Computed values

ωB97X-D3(BJ) run on IrH(PF3)3 + H2O → IrH2(OH)(PF3)3 (gas phase, oxidative addition) finished: charge on the iridium centre in the product by Hirshfeld partitioning = -0.08 e
ωB97X-D3(BJ) run on Ir(CH2CHCH2)(CO)2 + CH3CH2I → Ir(CH2CHCH2)(C2H5)I(CO)2 (gas phase, oxidative addition) (remark: the path may end in a higher isomer of the product) finished: charge on the iridium centre in the product by Hirshfeld partitioning = 0.18 e